Simulation summary

Compound & System & Theory & Remark & Reverse E_a relative to isolated adsorbed products [eV] \\
\hline
dissociation of adsorbed CN into C and N adatoms on Mo(110) with 10.7 preadsorbed O atoms per nm² & 1.12 nm² cell & RPBE//rev-vdW-DF2 & the layer rearranges into a higher form than its reference, and a lower one may exist; the layer has a lower arrangement that the search missed; the barrier may be far too high, as the path may not begin at the reactant's lowest pose; the surface itself rearranges & 2.40 \\
the reaction CH3CH2I* → CH2CH2I* + H* on Ru(0001) precovered with 5.9 CH3 per nm² & 1.02 nm² cell & optB88-vdW//rev-vdW-DF2 & the same calculation in rev-vdW-DF2 missed its lab check on clean surfaces' barriers; an adsorbed state may be short-lived; the saddle is mainly another motion than the bond's breaking; further bonds break past the saddle; the top lies below the separated reactants or products & -0.27 \\
NH2* → NH* + H* on N-precovered, Si-terminated tetragonal MoSi2(112) (9.7 N/nm²) & 1.24 nm² cell & r2SCAN+rVV10//rev-vdW-DF2 & the same calculation in rev-vdW-DF2 missed its lab check on clean surfaces' barriers; the surface itself rearranges; the layer rearranges into a lower form than its reference; the layer has a lower arrangement that the search missed; the barrier may be too high, as the path starts above the reactants' lowest state; may include a further rebuilding of the surface; the barrier may be too low, as DFT didn't follow the whole path & 2.38 \\
the reaction RhCl(PF3)* → RhCl* + PF3* on Rh(111) precovered with 6.0 N per nm² & 1.01 nm² cell & optB88-vdW//rev-vdW-DF2 & the same calculation in rev-vdW-DF2 missed its lab check on clean surfaces' barriers; the layer rearranges into a lower form than its reference; the layer has a lower arrangement that the search missed & 1.26 \\